DFT results

1. Ni3Pd3Fe2 (space group Pmmm, no. 47): r2SCAN+rVV10 (remark: without LO-TO splitting) maximum zone-center phonon frequency (no LO-TO splitting) 260 cm-1
2. Ni2GeSe4 (space group Fd-3m): GGA-PBEsol (remark: without LO-TO splitting) maximum zone-center phonon frequency (no LO-TO splitting) 249 cm-1
3. InAlPt2Ta2 (space group P-4m2, no. 115): DFT-LDA (remark: without LO-TO splitting) maximum zone-center phonon frequency (no LO-TO splitting) 299 cm-1
4. MoLi2S4 (space group Fd-3m, no. 227): PET-OMAD-S (machine-learned potential) (remark: without LO-TO splitting) maximum zone-center phonon frequency (no LO-TO splitting) 465 cm-1
5. Sn2Cu3Ag3 (space group Pmmm, no. 47): GGA-PBEsol (remark: without LO-TO splitting) maximum zone-center phonon frequency (no LO-TO splitting) 175 cm-1
6. Hg2PoTe (space group P4/mmm, no. 123), +3% uniaxial strain along [110], other dimensions held: HSE (remark: without LO-TO splitting) maximum zone-center phonon frequency (no LO-TO splitting) 98 cm-1
7. Al4Ga2AsSb5 (space group P3m1, no. 156): PET-OMAD-S (machine-learned potential) (remark: without LO-TO splitting) maximum zone-center phonon frequency (no LO-TO splitting) 344 cm-1
8. Ni4Pt2CoFe (space group P-4m2, no. 115): PET-OMat-S (machine-learned potential) (remark: without LO-TO splitting) maximum zone-center phonon frequency (no LO-TO splitting) 247 cm-1